Computed values

The (11-20) surface of C2Si [P3m1] (8.8 Å film) was studied in HSE03 (remark: doubtful: the step to a band edge, which was taken from another method's bands, may not hold here), where its E_vac − E_CBM equals 4.81 eV.
Within DFT (r2SCAN), YAgTe2(100) [P-421m, #113] (13.8 Å thick film) is found to have a calculated E_gap of 1.13 eV.
Within DFT (r2SCAN), Al2GaB3N3P3(10-10) [P31m, #157] (4.8 Å thick film) (remark: doubtful: it includes the strain energy of another functional's geometry) is found to have a specific surface energy of 1.51 J m⁻².
A (10-10) film of PtSn (ca. 7 Å thick) was studied in DFT (r2SCAN), where its WF equals 4.40 eV.